* Sr2TlInBr2Cl4 in P1: r2SCAN meta-GGA density 3.733 g/cm^3, average nearest-neighbor distance 2.957 angstrom, unit cell dimension a 7.675 angstrom, b 7.788 angstrom, cell length c 8.027 angstrom, avg. distance from Br to its 4 NNs 3.193 angstrom
* HfN3W2 in R32: r2SCAN meta-GGA density 15.31 g/cm^3, average nearest-neighbor distance 2.205 angstrom, unit cell dimension a 5.066 angstrom, cell length c 17.22 angstrom, average distance from the Hf site to its 6 nearest neighbors 2.236 angstrom